formula  system  theory  remark  barrier to permeation (highest point of the easiest path through the glass, relative to the free gas) [eV]  barrier to diffusion (highest point of the easiest path through the glass, relative to the lowest site) [eV]
densified a-SiO2  one NO molecule, passing through a ring of 7 Si and 7 O at one periodic cell's bottleneck, centred 1.9 Å from the nearest atom of the undisturbed structure, closest contact 2.23 Å between N of the gas and O of the glass  PBE0-D3(BJ) on r2SCAN+rVV10 geometries  not checked against measurements; the glass is a bond-switching model; the search can miss sites where the gas takes an electron or reacts; a lower path may be missing  2.20  2.01